DFT results

DFT (LDA) predicts that a hexagonal vanadium disilicide(0001) slab (4.2 Å slab) (remark: doubtful: it includes the strain energy of another functional's geometry) has a surface energy γ of 2.47 J/m^2.
PET-OMat-S (machine-learned potential) gives an YPb₃(111) slab in Pm3̄m (8.5 Å slab) a surface energy γ of 0.34 J/m^2.
DFT-PBEsol gives the (11-20) surface of CuCrS2 in R3m (6.9 Å film) a surface energy γ of 0.73 J/m^2.
SevenNet-0 (machine-learned potential) gives a lithia(111) slab in Fm3̄m (5.3 Å slab) a surface energy γ of 0.48 J/m^2.
AM05 gives a chalcopyrite silver gallium diselenide(110) slab (6.4 Å slab) (remark: doubtful: it includes the strain energy of another functional's geometry) a surface energy γ of 0.29 J/m^2.
DFT-PBEsol gives the (100) surface of Zn5SeTe4 in I-4 (4.7 Å film) a surface energy γ of 0.50 J/m^2.
MACE-MPA-0 (machine-learned potential) predicts that a Sc₂GaN₃(001) slab in I4/mmm (19.7 Å slab) has a surface energy γ of 1.08 J/m^2.
MACE-MPA-0 (machine-learned potential) predicts that a delta-hafnium mononitride(001) slab (4.5 Å slab) has a surface energy γ of 1.33 J/m^2.
DFT-PBEsol predicts that a beryllia(100) slab in P4₂/mnm (11.5 Å slab) has a surface energy γ of 1.00 J/m^2.
DFT-PBEsol gives an ordered WGe₀.₅Si₁.₅(010) slab in Amm2 (6.9 Å slab) a surface energy γ of 2.35 J/m^2.
DFT-PBE gives the (001) surface of LiScTe4 in P21/c (10.4 Å film) (remark: doubtful: it includes the strain energy of another functional's geometry) a surface energy γ of 0.26 J/m^2.
DFT-PBEsol gives the (101) surface of MoNi in P4/mmm (8.6 Å film) a surface energy γ of 2.57 J/m^2.
DFT-PBE predicts that the (001) surface of Ni2GeSi in P21 (13.8 Å film) (remark: doubtful: it includes the strain energy of another functional's geometry) has a surface energy γ of 0.58 J/m^2.
PET-OMat-S (machine-learned potential) predicts that the (11-20) surface of Ni4InSb in P-6m2 (4.3 Å film) has a surface energy γ of 0.93 J/m^2.
DFT-PBE gives the (100) surface of MoRuGe2 in P21 (9.8 Å film) (remark: doubtful: it includes the strain energy of another functional's geometry) a surface energy γ of 1.97 J/m^2.
PBE+D3(BJ) gives the (11-20) surface of CdHgSe2 in P3m1 (4.4 Å film) (remark: doubtful: it includes the strain energy of another functional's geometry) a surface energy γ of 0.30 J/m^2.
PET-OMat-S (machine-learned potential) predicts that a TiNbO₄(100) slab in Cmmm (10.0 Å slab) has a surface energy γ of 0.78 J/m^2.
LAK predicts that a wurtzite magnesium telluride(101̄0) slab in P6₃mc (4.0 Å slab) (remark: doubtful: it includes the strain energy of another functional's geometry) has a surface energy γ of 0.30 J/m^2.
DFT-PBE predicts that a C₇Si(112̄0) slab in P3m1 (5.3 Å slab) (remark: doubtful: it includes the strain energy of another functional's geometry) has a surface energy γ of 0.63 J/m^2.
RPBE predicts that the (110) surface of Ti2GaAl in Pmmm (11.6 Å film) (remark: doubtful: it includes the strain energy of another functional's geometry) has a surface energy γ of 1.47 J/m^2.
DFT-r2SCAN predicts that the (0001) surface of SnO2 in P3121 (10.4 Å film) (remark: doubtful: it includes the strain energy of another functional's geometry) has a surface energy γ of 0.70 J/m^2.
PET-MAD-S 1.6+D3(BJ) (machine-learned potential) gives an Al₂NP(112̄0) slab in P3m1 (6.9 Å slab) a surface energy γ of 0.67 J/m^2.
DFT-PBE predicts that a L12 Fe₃Pt(111) slab in Pm3̄m (4.3 Å slab) has a surface energy γ of 1.89 J/m^2.
DFT-PBEsol gives a BaMnAu₂(110) slab in P4/mmm (4.9 Å slab) a surface energy γ of 0.50 J/m^2.